First-principles data

r2SCAN gives HfSe2 (#61) a lowest zone-center optical phonon frequency (negative if imaginary) of 46.34 1/cm. PBEsol predicts that BeS5Zn4 (#119) has a lowest zone-center optical phonon frequency (negative if imaginary) of 71.18 1/cm, a relative permittivity εr (electronic contribution, averaged over directions) of 5.952, an orientationally averaged refractive index in the long-wavelength limit of 2.440 and a double refraction (ne − no) of 0.013. r²SCAN+D3(BJ)-ATM gives ordered Sc0.25In0.5Al0.25N (#25) a lowest zone-center optical phonon frequency (negative if imaginary) of -173.8 1/cm, a relative permittivity εr (electronic contribution, averaged over directions) of 7.556 and an orientationally averaged refractive index in the long-wavelength limit of 2.749. r2SCAN gives CaO4W (#13) a lowest zone-center optical phonon frequency (negative if imaginary) of 80.43 1/cm. PET-MAD-S 1.6 (machine-learned potential) predicts that BiCu2LiS4 (#121) (-1.5% biaxial strain in the (001) plane) has a lowest zone-center optical phonon frequency (negative if imaginary) of 71.35 1/cm. HSE06 predicts that Al2GaB2P5 (Cm) (+4.5% uniaxial strain along [010], other dimensions held) has a lowest zone-center optical phonon frequency (negative if imaginary) of 113.4 1/cm. rev-vdW-DF2 gives HfRh2Cu (P4/mmm) a lowest zone-center optical phonon frequency (negative if imaginary) of 110.0 1/cm. CHGNet 0.3.0 (machine-learned potential) predicts that ordered Al0.5In0.5P0.25As0.75 (#12) has a lowest zone-center optical phonon frequency (negative if imaginary) of -177.0 1/cm.